Computed values

high-pressure clinoenstatite (magnesium metasilicate), Nb atom occupying a Si lattice site, substituted fraction x = 1/8 by DFT-LDA -> total spin moment per cell 1 μB, highest spin moment of any atom 0.728 μB
cubic CaY₂O₄ (space group Fd3̄m), vanadium atom occupying an Y lattice site, substituted fraction x = 1/16 by r2SCAN meta-GGA -> total spin moment per cell 2 μB, highest spin moment of any atom 1.698 μB
alpha-tungstia (space group P4/ncc), Fe atom occupying a W lattice site, substituted fraction x = 1/8 by DFT (PBEsol) (remark: doubtful: the cell isn't fully relaxed) -> total spin moment per cell 4 μB, highest spin moment of any atom 1.799 μB
B-divanadium pentoxide (space group C2/c), Cl atom occupying an O lattice site (site 1 of 3), 10% Cl substitution by DFT (PBEsol) -> total spin moment per cell 1 μB, highest spin moment of any atom 0.361 μB
cubic Rb₂LiLuCl₆ (space group Fm3̄m), Se atom occupying a Cl lattice site, 8.33% Se substitution by DD-r²SCANH -> total spin moment per cell 1 μB, highest spin moment of any atom 0.529 μB
tetragonal ordered AgBr₀.₇₅I₀.₂₅ (space group I4̄2m), neutral I-site vacancy, 32 atoms per supercell by r²SCAN+D3(BJ) (remark: doubtful) -> total spin moment per cell 0.500 μB, highest spin moment of any atom 0.024 μB
half-Heusler TmNiSb, neutral Sb antisite on the Ni site, 24 atoms per supercell by DFT (PBEsol) (remark: doubtful) -> total spin moment per cell 11.79 μB
rhombohedral Bi₂FeAlO₆ (space group R3̄), Cd atom occupying a Fe lattice site, substituted fraction x = 1/4 by TASK (remark: not the ground state) -> total spin moment per cell 14 μB, highest spin moment of any atom 4.097 μB
La2Ni2O5 (space group C2/c), S substituting for O (4-fold site), 1 in 20 by r²SCAN+rVV10 -> total spin moment per cell 8 μB, highest spin moment of any atom 1.593 μB
cubic perovskite strontium metasilicate, Au atom occupying a Si lattice site, substituted fraction x = 1/8 by DFT (PBEsol) -> total spin moment per cell 1 μB, highest spin moment of any atom 0.470 μB
tetragonal Ag₅InF₈ (space group I4̄), neutral native F interstitial, 28 atoms per supercell by r2SCAN meta-GGA -> total spin moment per cell 1 μB, highest spin moment of any atom 0.332 μB
gamma-tellurium(IV) oxide, Br atom occupying an O lattice site (next to 1 Te), substituted fraction x = 1/16 by DFT (PBEsol) -> total spin moment per cell 0.999 μB, highest spin moment of any atom 0.337 μB
monoclinic H₆NC₂OCl (space group P2₁/m), As atom occupying a C lattice site (next to 3 H), substituted fraction x = 1/8 by PBEsol+D3 -> total spin moment per cell 1 μB, highest spin moment of any atom 0.166 μB
alpha-PbO2-type SnO2 (space group Pbcn), Li substituting for Sn, 1 in 16 by r2SCAN meta-GGA (remark: doubtful: the cell isn't fully relaxed) -> total spin moment per cell 3 μB, highest spin moment of any atom 0.752 μB
CaSnN2 (space group R-3m), neutral Ca-on-Sn antisite, 28-atom cell by PBEsol+D3(BJ) (remark: doubtful: the moment doesn't fit the electron count, so bands are partly filled on this k-mesh) -> total spin moment per cell 0.743 μB, highest spin moment of any atom 0.084 μB
n = 2 Ruddlesden–Popper Sr₃Ti₂O₇, Cd atom occupying a Ti lattice site, substituted fraction x = 1/8 by DFT (PBEsol) (remark: doubtful: the moment doesn't fit the electron count, so bands are partly filled on this k-mesh) -> total spin moment per cell 0.667 μB, highest spin moment of any atom 0.194 μB
chalcopyrite copper aluminium ditelluride, Fe atom occupying a Cu lattice site, substituted fraction x = 1/8 by DFT (PBEsol) -> total spin moment per cell 3 μB, highest spin moment of any atom 2.584 μB
Nb6Mn3O11 (space group P-3m1), neutral Nb interstitial, 40-atom cell by r2SCAN meta-GGA (remark: not the ground state; doubtful: the moment doesn't fit the electron count, so bands are partly filled on this k-mesh) -> total spin moment per cell 28.62 μB, highest spin moment of any atom 4.342 μB
Cd5SSe4 (space group I-4), neutral Cd vacancy (next to 1 S and 3 Se), 30-atom cell by r²SCAN+D3(BJ)-ATM (remark: doubtful: the moment doesn't fit the electron count, so bands are partly filled on this k-mesh) -> total spin moment per cell 1.744 μB, highest spin moment of any atom 0.263 μB
hexagonal LiNbO₂ (lithium niobite) (space group P6₃/mmc), Sc atom occupying a Nb lattice site, substituted fraction x = 1/8 by rev-vdW-DF2 (remark: doubtful) -> total spin moment per cell 0.123 μB, highest spin moment of any atom 0.023 μB
monoclinic C₂NH₈Br (space group P2₁/m), Te atom occupying a Br lattice site, substituted fraction x = 1/4 by MVS -> total spin moment per cell 0.995 μB, highest spin moment of any atom 0.469 μB
cubic BeZn₃Se₄ (space group P4̄3m), Cl atom occupying a Se lattice site, substituted fraction x = 1/16 by r2SCAN meta-GGA -> total spin moment per cell 0.926 μB, highest spin moment of any atom 0.058 μB
tetragonal Cs₂PtH₄ (space group P4₂/mnm), neutral Cs-site vacancy, 28 atoms per supercell by mBJ -> total spin moment per cell 1 μB, highest spin moment of any atom 0.215 μB
stannite Cu2CdSnS4 (space group I-42m), As substituting for Cd, 1 in 4 by r2SCAN meta-GGA (remark: doubtful) -> total spin moment per cell 0.184 μB, highest spin moment of any atom 0.039 μB
FeSi-type RuSi (space group P213), Te substituting for Ru, 1 in 16 by DFT (PBEsol) (remark: doubtful: the moment doesn't fit the electron count, so bands are partly filled on this k-mesh) -> total spin moment per cell 0.765 μB, highest spin moment of any atom 0.078 μB
monoclinic Cu₂CdSiS₃Te (space group Cm), Bi atom occupying a S lattice site (site 1 of 2), substituted fraction x = 1/12 by r²SCAN+D4 -> total spin moment per cell 0.996 μB, highest spin moment of any atom 0.192 μB
triclinic KZnB₃O₆ (space group P1̄), Bi atom occupying a Zn lattice site, substituted fraction x = 1/4 by vdW-DF -> total spin moment per cell 1 μB
Ruddlesden–Popper Sr₄Ti₃O₁₀, Ga atom occupying a Ti lattice site (site 2 of 2), 16.7% Ga substitution by r²SCAN+D3(BJ)-ATM (remark: doubtful: the moment doesn't fit the electron count, so bands are partly filled on this k-mesh) -> total spin moment per cell 0.863 μB, highest spin moment of any atom 0.105 μB
cubic diamond (carbon), substitutional Ga dopant, substituted fraction x = 1/54 by HSE03 (remark: doubtful) -> total spin moment per cell 0.250 μB, highest spin moment of any atom 0.049 μB
tetragonal IrPt₂Ni₉ (space group P4/mmm), Au atom occupying an Ir lattice site, substituted fraction x = 1/4 by GAM (remark: doubtful) -> total spin moment per cell 33.14 μB
rhombohedral PtNi₃O₆ (space group R3), Co atom occupying a Ni lattice site (site 3 of 3), substituted fraction x = 1/12 by HSE06 hybrid DFT -> total spin moment per cell 1 μB
tetragonal Mg₂AgAlTe₄ (space group I4̄2m), Sb atom occupying a Te lattice site, substituted fraction x = 1/20 by AM05 -> total spin moment per cell 0.999 μB, highest spin moment of any atom 0.203 μB